DFT results

Task: estimate the transition-state theory on HSE06-D3(BJ)//r²SCAN+rVV10 result for (2,4-dimethylpentadienyl)(ethylcyclopentadienyl)ruthenium adsorbed on a full inhibitor layer of (dimethylamino)trimethylsilane (bound by SiMe3(NMe2) + H* → SiC3H9* + C2H7N; 0.7 per nm²) on methylated amorphous SiO$_{2}$ as a model for SiOCH, with 2.8 Si–CH$_{3}$ nm⁻² and 1.4 OH nm⁻² (in-plane cell area 1.45 nm²) (remark: not checked against measurements; one patch of a glass that a learned potential made; the slab may have a lower form; with estimated vibrations).
Answer: log10 of the rate coefficient for molecular desorption in s⁻¹ at 150 °C 11.0 and log10 of the rate coefficient for molecular desorption in s⁻¹ at 250 °C 12.5